DFT results

We ran DFT-PBEsol on a substitutional rhenium dopant in body-centered cubic niobium (remark: this method makes the host too soft in shear; a doubtful electronic state; this method missed its lab check) and found that its slope of the formation energy with tensile biaxial strain in the (110) plane is 22 meV/% and its slope of the formation energy with tensile strain under uniaxial stress along [100] is 14 meV/%.